Simulation summary

gaseous TaCpCl4, name: tetrachloro(cyclopentadienyl)tantalum by G0W0@ωB97X-D3(BJ)//ωB97X-D3(BJ) (remark: not checked against measurements) -> binding energy of occupied level 1 counted down from the HOMO, degenerate levels counted once 10.1 eV, binding energy of occupied level 2 counted down from the HOMO, degenerate levels counted once 10.1 eV, binding energy of occupied level 3 counted down from the HOMO, degenerate levels counted once 10.9 eV, binding energy of occupied level 4 counted down from the HOMO, degenerate levels counted once 12.1 eV, binding energy of occupied level 5 counted down from the HOMO, degenerate levels counted once 12.2 eV, binding energy of occupied level 6 counted down from the HOMO, degenerate levels counted once 12.8 eV
gaseous Ir(acac)3, name: tris(acetylacetonato)iridium by G0W0@ωB97X-D3(BJ)//ωB97X-D3(BJ) (remark: not checked against measurements) -> binding energy of occupied level 1 counted down from the HOMO, degenerate levels counted once 7.3 eV, binding energy of occupied level 2 counted down from the HOMO, degenerate levels counted once 7.5 eV, binding energy of occupied level 3 counted down from the HOMO, degenerate levels counted once 8.4 eV, binding energy of occupied level 4 counted down from the HOMO, degenerate levels counted once 8.7 eV, binding energy of occupied level 5 counted down from the HOMO, degenerate levels counted once 9.7 eV, binding energy of occupied level 6 counted down from the HOMO, degenerate levels counted once 10.2 eV
gaseous SiMe3(CH2tBu), name: trimethyl(neopentyl)silane by G0W0@ωB97X-D3(BJ)//ωB97X-D3(BJ) -> binding energy of occupied level 1 counted down from the HOMO, degenerate levels counted once 10.1 eV, binding energy of occupied level 2 counted down from the HOMO, degenerate levels counted once 10.7 eV, binding energy of occupied level 3 counted down from the HOMO, degenerate levels counted once 11.5 eV, binding energy of occupied level 4 counted down from the HOMO, degenerate levels counted once 12.0 eV, binding energy of occupied level 5 counted down from the HOMO, degenerate levels counted once 12.9 eV, binding energy of occupied level 6 counted down from the HOMO, degenerate levels counted once 13.5 eV